Calculated properties

We ran PBEsol on perovskite CaTiO3 with 4 K for Ca and 4 Ta for Ti in 8 formula units (one quasi-random cell, stress-free, space group P1) (remark: not checked against measurements; its symmetry isn't settled) and found that its highest Γ-point optical phonon frequency (40-atom cell, without LO-TO splitting) is 904 cm⁻¹.
When (0001)-oriented wurtzite Al0.67Sc0.33N between shorted (111)-oriented platinum electrodes (8 cation planes, ordered alloy with zigzag chains of the minority cation, fcc Pt strained to the film, abrupt single-domain model, first metal plane of the top electrode replaced by Nb, polarization pointing away from the top interface) is calculated with RPBE on r2SCAN+rVV10 geometries (remark: not checked against measurements; an electrode reconstructed), the E⊥ in the film (normal to the film plane, negative if opposing P) is 7.6 MV/cm.
When an added sulfur atom in amorphous Ti37Al27C36 (averaged over cells, excluding ZPE) is calculated with PBEsol on rescaled r2SCAN geometries (remark: not checked against measurements; a site's energy may be too low, if the glass itself settled; a cell of the glass isn't fully settled; a most stable site has a host atom moved to another place, and a lower one may have been missed; the glass itself settled at a site, which makes this unsure; a learned potential made the glass), the lowest site solution energy per atom referenced to gaseous S2 in its triplet state is -2.46 eV.
We ran r2SCAN ΔSCF on an O atom (of a hydroxyl; neighbours Zn at 2.04 Å (which has 4 O), Zn at 2.06 Å (4 O), In at 2.47 Å (6 O); H at 0.989 Å; 0.99 Å from the defect) at interstitial H (charge +1; as a hydroxyl; nearest metals Zn at 2.4 Å, Zn at 2.4 Å, Zn at 2.5 Å, In at 2.7 Å and Zn at 2.7 Å) in amorphous In-Zn-O with In:Zn = 1:5 (remark: a learned potential made the glass; without the cell's charged background, about 0.2 eV higher per unit of positive charge) and found that its core-electron binding energy shift ΔCEBE of O 1s from the O mean in the defect-free film is 1.15 eV.